Simulation summary

## AlGa6N7 (#8), neutral N vacancy (site 5 of 7), 28-atom simulation cell, with respect to the elemental phases
HSE results
remark: doubtful: it includes the strain energy of another functional's geometry
ΔE_f: 4.06 eV